DFT results

Q: What does DFT (r2SCAN) give for a neutral Zn interstitial in MgHg2Zn3S6 (Cm) (24-atom cell, from the pure elements)?
A: The defect formation energy is 1.14 eV.

Task: estimate the PET-OMat-S (machine-learned potential) result for Al4AsP3 (Pm-3m).
Answer: polycrystalline transverse sound velocity 3.712 km/s and θ_D^el 479.0 K

Task: estimate the DFT (r2SCAN) result for the (100) facet of CoAgSn2 (Pmn21) (3.9 Å film).
Answer: theoretical bandgap energy 0.00 eV

Q: What does DFT (PBE) give for Nb3VC2N2 (P-6m2)?
A: The lattice constant a is 3.638 Å and the cell length c is 8.611 Å.

Q: What does DFT (PBEsol) give for a neutral vacancy on the Te sublattice in Cu3TeS3Cl (R3m) (32-atom cell, from the pure elements)?
A: The defect formation energy is 1.74 eV.

Task: estimate the r2SCAN+rVV10 result for α-Al2O3 (R-3c).
Answer: Voigt–Reuss–Hill shear modulus 166.9 GPa, polycrystalline Young's modulus (Hill) 412.3 GPa, elastic tensor component C11 504.6 GPa, elastic tensor component C12 164.9 GPa, elastic tensor component C13 122.6 GPa and elastic tensor component C33 507.7 GPa
In experiments on it, the shear modulus is 150 GPa (cutting-tool ceramic), the Young's modulus is 400 GPa (corundum), the C11 is 494 GPa (sapphire, single crystal), the C12 is 160 GPa (sapphire (corundum), 298 K), the C13 is 116 GPa (trigonal (rhombohedral), single crystal) and the C33 is 498 GPa (trigonal (-3m), single crystal).

Q: What does PET-OMAD-S (machine-learned potential) give for the (010) surface of CuInTe2 (C2/m) (6.2 Å film)?
A: The E_surf is 0.45 J/m2.

Q: What does DFT (PBE) give for a neutral vacancy on the Ta sublattice in Li2TaNbO6 (R3) (40-atom cell)?
A: The net spin magnetisation per cell is 4.999 μ_B and the maximum site-projected spin moment is 0.821 μ_B.

Q: What does DFT (PBEsol) give for the (100) facet of PdF4 (palladium(IV) fluoride) (I41md) (6.6 Å film)?
A: The ionization energy is 8.87 eV.

Task: estimate the PBEsol+U result for Li2MnN2 (P-3m1).
Answer: maximum site-projected spin moment 3.261 μ_B

Q: What does PBE+D3(BJ) give for vanadium substituting for Ta in TaWSSe3 (P3m1) (1 in 4)?
A: The DOS near E_F (about ±0.4 eV) is 0.350 states/eV per atom, the electron spin polarization in an energy window around E_F is -7.08 %, the net spin magnetisation per cell is 1.708 μ_B and the maximum site-projected spin moment is 0.903 μ_B.

Task: estimate the DFT (r2SCAN) result for the (110) facet of NaCl-type cadmium(II) selenide (8.0 Å film).
Answer: EA 4.81 eV
As measured, CdSe (wurtzite, P63mc) has an electron affinity of 4.95 eV (300 K).

Task: estimate the PBE+D3(BJ) result for a neutral vacancy on the Nb sublattice in VNbS4 (P-6m2) (24-atom cell).
Answer: DOS near E_F (about ±0.4 eV) 0.563 states/eV per atom, electron spin polarization in an energy window around E_F -13.19 %, net spin magnetisation per cell 2.495 μ_B and maximum site-projected spin moment 0.645 μ_B

Q: What does MACE-MPA-0 (machine-learned potential) give for Zr6CoGa2 (P-62m)?
A: The mean atomic volume is 19.8 Å3/atom.

Q: What does SevenNet-l3i5 (machine-learned potential) give for TaNbCN (R3m)?
A: The mean atomic volume is 11.2 Å3/atom.

Task: estimate the DFT (PBE) result for WO2 (tungsten(IV) oxide) (P21/c).
Answer: DOS near E_F (about ±0.4 eV) 0.238 states/eV per atom